DFT results

We ran r²SCAN+U on MnMgSi2O6 (space group C2/c) and found that its theoretical smallest direct band-gap energy Eg,dir is 3.83 eV.
When Mg5BaSb4 (space group R3m) is calculated with HSEsol, the theoretical smallest direct band-gap energy Eg,dir is 1.01 eV, the density is 4.07 g/cm^3 and the E_hull (compound itself excluded from the hull) is 36 meV/atom.
When diopside (MgCaSi2O6) (space group C2/c) is calculated with DFT-r2SCAN, the theoretical smallest direct band-gap energy Eg,dir is 5.96 eV.
As measured, MgSiO3 (enstatite, Pbca) has a band gap of 8.8 eV (300 K, normal-incidence specular reflectance). When MgSiO3 (space group Pnma) is calculated with DFT-PBE, the theoretical smallest direct band-gap energy Eg,dir is 5.54 eV.
When BiPbNaTe3 (space group Imm2) is calculated with DFT-HSE06, the theoretical smallest direct band-gap energy Eg,dir is 0.40 eV.
When CdMg5S6 (space group P-3m1) is calculated with r²SCANh, the theoretical smallest direct band-gap energy Eg,dir is 3.62 eV, the density is 3.27 g/cm^3 and the E_hull (compound itself excluded from the hull) is 24 meV/atom.
We ran DFT-HSE06 on Zn3PrAs3 (space group P6_3/mmc) (remark: 4f levels left out) and found that its theoretical smallest direct band-gap energy Eg,dir is 1.17 eV.
When ScLuHo2S6 (space group R3) is calculated with DFT-HSE06 (remark: 4f levels left out), the theoretical smallest direct band-gap energy Eg,dir is 3.34 eV.